Calculated properties

| Crystal | Symmetry | Case | Functional | Result |
|---|---|---|---|---|
| calcium indium bismuth antimonide (Ca3In6Bi2Sb) | C2/m, #12 | - | SOGGA | density of states within about 0.4 eV of the Fermi energy 0.440 states/eV per atom |
| intermetallic MgHfAg4 | Cmmm, #65 | - | PBEsol | density of states within about 0.4 eV of the Fermi energy 0.375 states/eV per atom; ω_max(Γ) of the simulation cell 239.8 cm-1 |
| Hf3Ti3Mo2Ga4 | C2/m | - | HSE06 | density of states within about 0.4 eV of the Fermi energy 0.299 states/eV per atom; mixing energy relative to Ti3MoGa2 and Hf3MoGa2 in the Cmmm structure 37.42 meV atom⁻¹ |
| intermetallic LaYZnAl | Imm2, #44 | - | r²SCAN | density of states within about 0.4 eV of the Fermi energy 0.695 states/eV per atom |
| Mg3CdPd6Si2 | R3m | - | r2SCAN+rVV10 | density of states within about 0.4 eV of the Fermi energy 0.254 states/eV per atom |
| intermetallic ZrCuGaSn | P-1, #2 | - | r²SCAN | density of states within about 0.4 eV of the Fermi energy 0.337 states/eV per atom; ω_max(Γ) of the simulation cell 243.6 cm-1 |
| ZrNiSi2 | Pmma | on the lattice of ZrTiSi2 | r²SCAN | density of states within about 0.4 eV of the Fermi energy 0.388 states/eV per atom |
| Hf2ZrTaSe2Te6 | P1 | - | LDA | density of states within about 0.4 eV of the Fermi energy 0.419 states/eV per atom |